Calculations on the band of the symmetric Al-C stretch of CH2 bonded to Al and C (mixed with the Hf-O stretch of OH bonded to Al and Hf; one mode per cell) at the reacting site after the step O-H* + AlEt3 → O-AlEt2* + C2H6 on hydroxylated monoclinic HfO2(-111) slab carrying 2.3 bridging and 2.3 terminal OH groups per square nanometer (1.3 nm² cell) with PBEsol (remark: such values missed their lab check in r2SCAN+rVV10; the product may have lower forms) yield a harmonic frequency of 523 cm-1.